At the r2SCAN with semicore states level, a Zn atom (bonded to 4 O at 1.89 to 2.06 Å) (the lower in coupling of 2 such) in amorphous InGaZnO4 (quenched, defect-free, sample ID 4) (remark: such values missed their lab check; a learned potential made the glass) shows an electric quadrupole interaction constant C_Q(⁶⁷Zn) of -26.2 MHz.